Calculated properties

bare wurtzite ZnO(10-10) surface, C atom (in C5HF6O2; bonded to 3 F and C; one of 2 alike) of reacted hexafluoroacetylacetone (enol) (split into C5HF6O2 (on Zn) and H (on O)), coverage = 0.75/nm2 by r2SCAN ΔSCF on r2SCAN+rVV10 geometries (remark: its lab check passed, but had no case like this; other products may be lower) -> core-level C 1s binding energy (from the vacuum level of the adsorbate-free surface, calibrated to one measured line) 297.43 eV
clean anatase TiO2(101) surface, C atom (bonded to 3 H and Si; one of 2 alike) of intact adsorbed SiMe2(NMe2)2, coverage = 0.86/nm2 by HSE06 ΔSCF on r2SCAN+rVV10 geometries (remark: its lab check passed, but had no case like this) -> core-level C 1s binding energy (from the vacuum level of the adsorbate-free surface, calibrated to one measured line) 289.87 eV
amorphous Ta2O5 with 4.7 OH per nm², C atom (bonded to 2 H, C and S) of intact adsorbed EtSH, coverage 0.79 per nm² by r2SCAN ΔSCF on r2SCAN+rVV10 geometries (remark: its lab check passed, but had no case like this; one small patch, and a learned potential made the glass; the surface is metastable, as it has a lower form) -> core-level C 1s binding energy (from the vacuum level of the adsorbate-free surface, calibrated to one measured line) 290.48 eV
hydroxylated monoclinic ZrO2(-111) surface (4.5 bridging OH/nm²), C atom (in C4H11N2Zr; bonded to 3 H and N; one of 3 alike) of the adsorbed product of the step O-Zr(NMe2)3* → O-Zr(NMe2)(NMeCH2)* + HNMe2 (earlier: Zr(NMe2)4 binds at O-H and loses NMe2 as HNMe2), coverage = 0.75/nm2 by HSE06 ΔSCF on r2SCAN+rVV10 geometries (remark: its lab check passed, but had no case like this; the product may have lower forms) -> core-level C 1s binding energy (from the vacuum level of the adsorbate-free surface, calibrated to one measured line) 290.14 eV
hydroxyl-covered (0001) face of alpha-Al2O3 bearing 15.3 bridged OH groups per square nanometre, C atom (in a molecule with no bond to the surface; bonded to 3 H and C) of intact adsorbed BuNH2, coverage = 0.73/nm2 by PBEsol ΔSCF on r2SCAN+rVV10 geometries -> core-level C 1s binding energy (from the vacuum level of the adsorbate-free surface, calibrated to one measured line) 289.70 eV
SiO2 (amorphous, dried, strained and exposed Si, free OH: 1.4/nm²), C atom (bonded to 3 H and C; 0.4 Å below the adsorbate-free surface's top heavy atom; one of 2 alike) of intact adsorbed AlEt3, coverage = 0.69/nm2 by PBEsol ΔSCF on r2SCAN+rVV10 geometries (remark: its lab check passed, but had no case like this; one small patch, and a learned potential made the glass; the surface is metastable, as it has a lower form; at best metastable, as a reacted form is lower) -> core-level C 1s binding energy (from the vacuum level of the adsorbate-free surface, calibrated to one measured line) 289.54 eV
OH-terminated m-HfO2(-111) (terminal OH: 2.3 nm⁻², bridging OH: 2.3 nm⁻²), C atom (in C12H30N4W; bonded to 3 H and N; C-N 1.47 Å; one of 3 alike) of reacted W(NtBu)2(NMe2)2 (turned into C12H31N4OW (with OH from the slab, on Hf and O)), coverage = 0.57/nm2 by PBEsol ΔSCF on r2SCAN+rVV10 geometries (remark: its lab check passed, but had no case like this; other products may be lower) -> core-level C 1s binding energy (from the vacuum level of the adsorbate-free surface, calibrated to one measured line) 290.11 eV
Si0.5Ge0.5(100), with OH on each dimer's Si and H on its Ge, on alternate sides of the row, C atom (in C11H24N3Zr; bonded to 3 H and N; one of 6 alike) of reacted ZrCp(NMe2)3 (turned into C11H24N3Zr (with H from the slab, on O)), coverage 0.82 per nm² by PBEsol ΔSCF on r2SCAN+rVV10 geometries (remark: its lab check passed, but had no case like this; one random arrangement of the alloy; other products may be lower) -> core-level C 1s binding energy (from the vacuum level of the adsorbate-free surface, calibrated to one measured line) 290.11 eV
clean NiSi(010) surface (indexed in Pnma with b as the shortest axis), C atom (in C2H6N; bonded to 3 H and N; one of 2 alike) of reacted Sn(NMe2)4 (split into C6H18N3Sn (on Ni and Si) and C2H6N (on Si)), coverage = 0.44/nm2 by r2SCAN ΔSCF on r2SCAN+rVV10 geometries (remark: its lab check passed, but had no case like this; the thin slab distorts; the surface is metastable, as it has a lower form; other products may be lower) -> core-level C 1s binding energy (from the Fermi level, calibrated to one measured line) 285.34 eV
clean W(110), C atom (bonded to 3 C and Ru, and to W of the surface) of intact adsorbed (2,4-dimethylpentadienyl)(ethylcyclopentadienyl)ruthenium, coverage = 0.88/nm2 by RPBE ΔSCF on r2SCAN+rVV10 geometries (remark: its lab check passed, but had no case like this; partly dissociated, with a bond stretched by over 18%) -> core-level C 1s binding energy (from the Fermi level, calibrated to one measured line) 284.92 eV
Si(100)-(2×1) with every dimer capped by one OH and one H, the OH groups aligned on one side of the row, C atom (in a molecule with no bond to the surface; bonded to H and 2 N; C-N 1.32 to 1.35 Å) of intact adsorbed 1,2,4-triazole, coverage = 0.85/nm2 by r2SCAN ΔSCF on r2SCAN+rVV10 geometries (remark: the surface is metastable, as it has a lower form) -> core-level C 1s binding energy (from the vacuum level of the adsorbate-free surface, calibrated to one measured line) 291.01 eV
bare C54-TiSi2(001), C atom (in C9H17N2Zr; bonded to H, 2 C and Zr; one of 5 alike) of reacted ZrCp(NMe2)3 (split into C9H17N2Zr (on Si and Ti) and C2H6N (on Ti)), coverage 0.64 per nm² by RPBE ΔSCF on r2SCAN+rVV10 geometries (remark: its lab check passed, but had no case like this; the thin slab distorts; the surface is metastable, as it has a lower form; other products may be lower; a charge-transfer final state, so the main line may lie higher) -> core-level C 1s binding energy (from the Fermi level, calibrated to one measured line) 284.84 eV
clean Pt(111), C atom (in C2H6N; bonded to 3 H and N; one of 2 alike) of the adsorbed product of the step SiMe3* → SiMe2* + Me* (earlier: SiMe3(NMe2) dissociates at its bond to NMe2), coverage = 0.94/nm2 by RPBE ΔSCF on r2SCAN+rVV10 geometries (remark: its lab check passed, but had no case like this; the program warned about the relaxation's electronic state; the product may have lower forms) -> core-level C 1s binding energy (from the Fermi level, calibrated to one measured line) 284.85 eV
clean Cu(111), C atom (bonded to 3 H and C) of intact adsorbed BuPO3H2, coverage = 0.67/nm2 by r2SCAN ΔSCF on r2SCAN+rVV10 geometries (remark: its lab check passed, but had no case like this) -> core-level C 1s binding energy (from the Fermi level, calibrated to one measured line) 284.52 eV
AlN(0001) with three NH2 and one NH3 per four outermost Al atoms, one on each, C atom (in CO2; bonded to 2 O, and to N of the surface) of reacted CO2 (turned into CH2NO2 (with NH2 from the slab, on Al)), coverage = 1.00/nm2 by r2SCAN ΔSCF on r2SCAN+rVV10 geometries (remark: its lab check passed, but had no case like this; the slab has an unscreened polarization field; the slab's own field lowers the top's lines by roughly 0.55 eV against the substrate's; other products may be lower; less sure, as electrons probably drifted into a level that the hole pulls down) -> core-level C 1s binding energy (from the vacuum level of the adsorbate-free surface, calibrated to one measured line) 293.46 eV
pristine GaN (10-10) facet, C atom (in C3H7O; bonded to H, O and 2 C) of reacted iPrOH (split into C3H7O (on Ga) and H (on N)), coverage = 1.01/nm2 by PBEsol ΔSCF on r2SCAN+rVV10 geometries (remark: its lab check passed, but had no case like this; other products may be lower) -> core-level C 1s binding energy (from the vacuum level of the adsorbate-free surface, calibrated to one measured line) 290.61 eV